{"formula": "Mg13Mn17O48", "sg": "P-1", "xc": "r2SCAN+U", "net magnetization [μB per atom]": 0.63}
{"formula": "B₅AsP₄", "sg": "R3m, no. 160", "xc": "the study of doping limits (r2SCAN, against HSE06's band edges)", "E_pin(p-type) − E_VBM [eV]": -1.08, "n-type dopability limit below the conduction-band minimum (CBM) [eV]": -0.28}
{"formula": "hafnium zirconium silicide Hf₃Zr₂Si₄", "sg": "P4₁2₁2, no. 92", "xc": "r2SCAN", "bulk modulus [GPa]": 149}
{"formula": "HgSi2O4", "sg": "F-43m", "xc": "r2SCAN", "shear modulus [GPa]": 63.1, "elastic modulus [GPa]": 167}
{"formula": "SrPdIn2", "sg": "Cmcm", "xc": "r2SCAN", "average volume per atom [Å³/atom]": 24.7}
{"formula": "barium aluminum sulfide Ba₃Al₁₂S₂₀", "sg": "Pm, no. 6", "xc": "r2SCAN", "shear modulus [GPa]": 22, "elastic modulus [GPa]": 54}
{"formula": "Sm₂Sc₂SnSiO", "sg": "C2/m, no. 12", "xc": "r2SCAN", "ρ_calc [g/cm3]": 6.11, "energy relative to competing phases [meV per atom]": 2, "N(EF) [per eV per atom]": 0.42}
{"formula": "IrPd₁₄Ge₅Te₆", "sg": "Cm, no. 8", "case": "(001)-oriented surface", "xc": "r2SCAN", "E_surf [J m⁻²]": 0.09}